Computed values

r2SCAN+rVV10 predicts that a shorted parallel-plate capacitor made of (0001)-oriented WZ AlN and (111)-oriented, titanium-terminated TiN electrodes (8 cation planes thick, rock-salt TiN strained to fit the film, abrupt single-domain model, with 1/3 N removed for each outermost cation at its top interface, polarized away from the top interface) (remark: the same calculation in HSE06 missed its lab check) has an electron barrier (interface that the polarization points away from) of 1.21 eV, an electron barrier (interface that the polarization points toward) of 2.48 eV, a hole barrier (interface that the polarization points away from) of 3.76 eV and a hole barrier (interface that the polarization points toward) of 2.48 eV.

RPA@PBEsol//r2SCAN+rVV10 gives the reaction O(surface) + H2S(g) → S(surface) + H2O(g) on initially bare tetragonal SrTiO3(001), SrO-ended, after replacing 14.9 O per nm² by S (1.21 nm² cell) (remark: not checked against measurements; a rebuilt layer, which a real surface needn't reach; the slab may be too thin) a mean reaction energy (from zero up to this coverage) of 0.33 eV.

PBE0-D4//rev-vdW-DF2 predicts that solid Ce(C13H32N3Si2)(hmds)2 (C13H32N3Si2 has SMILES CC(C)N=C([N-]C(C)C)N([Si](C)(C)C)[Si](C)(C)C) (molecular solid, P21/c, 4 f.u. per primitive cell) (remark: the same calculation in rev-vdW-DF2 missed its lab check on differences between like compounds) has a static sublimation energy (no vibrations) of 136.8 kJ/mol, a sublimation enthalpy at 298 K (estimated as the static energy minus 2RT) of 131.9 kJ/mol and a D4 dispersion part of the static sublimation energy of 176.1 kJ/mol.

HSE06 hybrid DFT predicts that the hydrogen-sulfur pair (H_i–S_C) in diamond (C) (charge 0, spin 1/2, about Cs symmetry, nucleus: C with 4 C at 1.52 to 1.57 Å, 2.48 Å from the atom with the most spin, mean of 2 alike) has an isotropic ¹³C hyperfine coupling a of 62.7 MHz, an axial ¹³C hyperfine coupling b (A∥ = a + 2b) of 1.13 MHz, a net spin on the atom (in its Voronoi cell) of 0.028 electrons, a net s spin on the atom (in its PAW sphere) of 0.008 electrons and a net p spin on the atom (in its PAW sphere) of 0.003 electrons.

r2SCAN meta-GGA gives an excess Zn atom in non-crystalline TiSi (starting positions at the largest voids, after relaxation, mean over sites) (remark: a learned potential made the glass) a Bader charge of Zn (at the easiest hop's saddle) of -0.39 e, a Bader volume of Zn (at the easiest hop's saddle) of 15.1 Å³, a magnetic moment of Zn (at the easiest hop's saddle) of 0 μB and a distance from Zn to its nearest atom (at the easiest hop's saddle) of 2.32 Å.

dielectric-dependent r2SCAN hybrid on r2SCAN geometries gives interstitial Li at the 30° Shockley partial in Si (Fd-3m) (Burgers vector 1/6⟨112⟩, line along ⟨110⟩, glide plane (111), core structure: glide set, with its core atoms paired along the line, one defect per 15.4 Å of line) (remark: the same calculation in r2SCAN missed its lab check) a binding energy to the dislocation (positive if they attract, charge +1) of 0.48 eV.

DD-PBE0 predicts that amorphous Ga-Zn-O (Ga:Zn = 5:1) containing one interstitial O2 molecule (averaged over sites neighbouring voids) (remark: a learned potential made the glass; not checked against measurements; it may sooner change its charge at most sites; a lower hop is often missed; one hop doesn't show how mobile it is) has a lowest single-hop barrier (charge 0, O2 moves to another place) of 1.89 eV.

r2SCAN meta-GGA gives a Ga atom (bonded to 4 O; 3.85 Å from the defect) at an O vacancy (charge +2; the missing O was bonded to 3 Ga; nearest metals Ga at 1.8 Å, Ga at 2.1 Å, Ga at 2.8 Å, In at 3.1 Å and Ga at 3.5 Å) in In-Ga-O in the amorphous phase (In:Ga at. ratio 1:2) (remark: such values missed their lab check; a learned potential made the glass) a quadrupole coupling C_Q of ⁷¹Ga of -19.4 MHz and a field-gradient asymmetry η of 0.41.

HSE06//r2SCAN+rVV10 predicts that initially bare a-Al2O3 with 9.9 HBr adsorbed per nm² (simulation cell with a 1.11 nm² cross-section parallel to the surface) (remark: a rebuilt layer, which a real surface needn't reach; one patch of a glass that a learned potential made) has a shift of the vacuum level from the unmodified surface (against the potential deep in the slab) of 1.79 eV.

DD-RSH-CAM gives a lead dopant on a cadmium site (PbCd) in zinc blende CdTe (remark: a further charge may be stable; a charge may not be stable) a highest stable charge of 2 e.

RPBE on r2SCAN geometries gives K migration by the vacancy mechanism in NbSi2 (P6222) (on Si's site, paired with a vacancy of Si) (remark: not checked against measurements; activation energies built on it missed their lab check) a migration barrier (along [001]) of 2.18 eV, a upper bound on the migration barrier (in all three dimensions) of 2.58 eV and a top of the highest hop in which the guest moves (above the lowest guest-vacancy pair) of 2.11 eV.

r2SCAN+rVV10 predicts that the reaction W-O + HCl → W-Cl + H-O of one molecule with one W-O bond in WO3 glass (at one 1.7 Å bond picked for a low transition state, with the attacked W bonded to 5 O, and the leaving O to 1 W) (remark: barely checked against measurements; a learned potential made the glass; other bonds change too; its cells are open ones, with large voids; probably about 0.2 eV too low, to judge by coupled cluster on molecules; the search is unsure in glasses with a metal; the attacked bond doesn't fully break) has a transition-state energy (relative to the free gas and the empty glass) of -0.22 eV and an activation barrier (from the molecule's lowest state beside the bond) of 0.20 eV.

RPBE//rev-vdW-DF2 predicts that the reaction Ni(EtCp)2(g) + 37 O3(g) → Ni(s) + 14 CO2(g) + 37 O2(g) + 9 H2O(g) (remark: this method missed its lab check, putting depositions too far uphill) has an electronic reaction energy of -130.85 eV, a reaction free energy with each gas at 1 bar (200 °C) of -145.28 eV, a reaction free energy with each gas at 1 bar (300 °C) of -148.43 eV and a reaction free energy with each gas at 1 bar (400 °C) of -151.49 eV.

ωB97M-V/SMD//B3LYP-D4 predicts that the cleavage of the Ge–Si bond by HF in water for the GeH2(SiH3)-SiH3 cluster model of SiGe (direct reaction in 1 M etchant without forming an adduct, 6 extra explicit solvent waters) (remark: this method missed its lab check; ωB97M-V's barriers for Ge and SiGe are far above those from measured etch rates) has a gas-phase electronic part of the Gibbs energy barrier at 25 °C of 141.8 kJ/mol, a continuum solvation part of the Gibbs energy barrier at 25 °C of -17.2 kJ/mol, a zero-point part of the Gibbs energy barrier at 25 °C of -4.8 kJ/mol, a thermal enthalpy part of the Gibbs energy barrier at 25 °C of 3.1 kJ/mol and an entropic (-TΔS) part of the Gibbs energy barrier at 25 °C of 46.6 kJ/mol.

HSE06 ΔSCF predicts that an Al atom (bonded to 1 F at 1.79 Å, 3 O at 1.83 to 1.90 Å and 1 As at 2.51 Å; bonded to the added F; 1.6 Å into the amorphous Al2O3 from the interface) at an As dangling bond (backed by two Ga and one In) with added F (charge -2; 0.7 Å into the amorphous Al2O3 from the interface) in a stack of Al2O3 on (110) In0.5Ga0.5As (remark: atoms' shifts narrowly missed their lab check; one small model of the interface; the alloy is an ordered stand-in; the passivant doesn't stay bonded at the defect; the defect has rebonded away from its first site; the frozen core made Al's shifts 12% off in test molecules) has a core-level Al 2p binding-energy shift (relative to the mean line inside the amorphous Al2O3 without the defect) of -1.47 eV.

r2SCAN meta-GGA predicts that an O atom (neighbours Ga at 1.80 Å (which has 4 O), Ga at 1.89 Å (5 O), In at 2.13 Å (6 O); 3.46 Å from the defect) at an O vacancy holding one H (charge +1; as H on metal; the missing O was bonded to 1 In, 2 Ga and 1 Zn; nearest metals Ga at 1.8 Å, Zn at 1.8 Å, In at 2.2 Å, Ga at 2.9 Å and In at 3.7 Å) in amorphous In-Ga-Zn-O (In:Ga:Zn = 2:1:1) (remark: such values missed their lab check; a learned potential made the glass) has a quadrupole coupling C_Q of ¹⁷O of 4.41 MHz and a field-gradient asymmetry η of 0.59.

HSE06 hybrid DFT gives substitutional Ga on the Si site near the interface of SiO2 on the polar faces of Al0.25Ga0.75N (1.8 Å into the a-SiO2 layer from interface 1 with the (0001) metal face of Al0.25Ga0.75N, bonded to 4 O) (remark: one site in one model) a net spin moment (charge state -1) of 0.00 μB, a length of the Ga atom's shortest bond, to O (charge state -1) of 1.794 Å and an intrinsic atomic orbital (IAO) charge of the Ga atom (charge state -1) of 1.17 e.

rev-vdW-DF2//r2SCAN+rVV10 predicts that the etch step *RuF3 + *F → RuF4(g) (the Ru is an adatom, and takes F from the terrace) on RuAl(110) with 9.0 F per nm² on its terrace (simulation cell with a 1.00 nm² cross-section parallel to the surface) (remark: not checked against measurements; includes a rearrangement of the surface; its electronic state is in doubt; other bonds change too; r2SCAN+rVV10's magnetism here may be an artefact; the initial surface has a lower form) has a reaction energy (to the adsorbed products, before desorption) of 0.71 eV.

PBEsol on HSE06 geometries gives the vacancy-silicon pair (VGa–SiAs) in cubic AsGa (charge state -1, total spin 1/2, point group approx. Cs) (remark: this charge is never the stable one; not a gapped ground state in this method) a net spin on all the As atoms of 0.80 electrons, a net spin on all the Ga atoms of 0.19 electrons and a net spin on all the Si atoms of 0.01 electrons.

LAK on r2SCAN geometries predicts that an O atom (bonded to 4 Zn; 2.95 Å from the defect) at an O vacancy holding one H (charge +1; as H on metal; the missing O was bonded to 4 Zn; nearest metals Zn at 1.9 Å, Zn at 2.0 Å, Zn at 2.1 Å, Zn at 2.1 Å and Zn at 3.5 Å) in In-Zn-O in the amorphous phase (In:Zn at. ratio 1:5) (remark: such values missed their lab check; a learned potential made the glass) has a quadrupole coupling C_Q of ¹⁷O of 2.16 MHz.

PBEsol on HSE06 geometries predicts that Si on Hf's site next to Sn on Hf's site in monoclinic HfO2 (P21/c) (charge +1, spin 1/2, about C1 symmetry, nucleus: Hf with 7 O at 2.04 to 2.21 Å, 2.18 Å from the atom with the most spin) (remark: the isotropic part lacks core polarization) has an isotropic ¹⁷⁷Hf hyperfine coupling a of -14.5 MHz and an axial ¹⁷⁷Hf hyperfine coupling b (A∥ = a + 2b) of -0.71 MHz.

r2SCAN meta-GGA predicts that N2OSi2 (Cmc21) (sinoite-type, axes ordered c < b < a, [001] uniaxial tension, transverse and shear stresses relaxed) has a Young's modulus (at small strain) of 331 GPa.

r2SCAN+rVV10 gives a single Fe adatom at a B step (with a triangular microfacet) of Ru(0001) (remark: the program warned about an electronic state; the slab's magnetism may be an artefact) an energy at the step's foot relative to the terrace of -0.650 eV.

ωB97M-V//ωB97X-D3(BJ) predicts that gaseous Zr(SiH3)(NMe2)3 (name: tris(dimethylamido)(silyl)zirconium) (remark: not checked against measurements) has a vertical ionization energy of 8.01 eV, an adiabatic ionization energy of 7.29 eV, an adiabatic electron affinity of 0.18 eV and an anion vertical detachment energy of 0.69 eV.